First-principles data

formula, symmetry, system, method, result
Ge2N2O, Cmc21, -, PBEsol0, computed band gap 4.66 eV
CuTaO3, R-3c, -, SevenNet-0+D3(BJ) (machine-learned potential), shear modulus (Hill average) 60.15 GPa; Young's modulus (Hill average) 165.3 GPa; elastic constant C11 333.0 GPa; elastic constant C12 206.0 GPa; elastic constant C13 168.6 GPa; elastic constant C33 251.6 GPa
NaAgSe, P4/mmm, (2+2) SL, SevenNet-l3i5 (machine-learned potential), volume 24.3 Å³/atom
HfNbO₄, P2₁, -, PBE, density 8.179 g/cm³; mean distance to the nearest neighbour 2.075 Å; lattice constant a 5.094 Å; lattice constant b 5.118 Å; lattice constant c 5.330 Å; β of the conventional cell 101.5 °
zinc-blende Si₀.₅Ge₀.₅, -, (1+1) SL, Tersoff (force field), bulk modulus 86 GPa
MoTe₂, -, "nanosheet, two monolayers stacked with a 180° twist, tellurium above tellurium", rev-vdW-DF2, ionization potential 5.12 eV
ordered Al₀.₅Ga₀.₅N, P-4m2, (2+2) SL, r2SCAN, volume 10.9 Å³/atom
ordered W₀.₅Mo₀.₅PSb₀.₅As₀.₅, Pm, (2+2) SL, MACE-MPA-0 (machine-learned potential), volume 17.1 Å³/atom
Sc₄AlGaN₆, P4/mmm, (1+1) SL, PBEsol, density 4.731 g/cm³; mean distance to the nearest neighbour 2.124 Å; lattice constant a 3.112 Å; lattice constant c 13.07 Å; mean distance from Ga to its 6 nearest neighbours 2.188 Å; mean distance from Al to its 6 nearest neighbours 2.157 Å
TiTaC, Cmmm, -, LAK, density of states within about 0.4 eV of the Fermi level 0.399 states/eV per atom
B4 MgSe, -, -, PBEsol, hole mass (harmonic mean over directions) 0.480 m_e
ordered W₀.₅Mo₀.₅Se₀.₅S₀.₅Te, P3m1, (2+2) SL, PBE+D3(BJ), volume 21.1 Å³/atom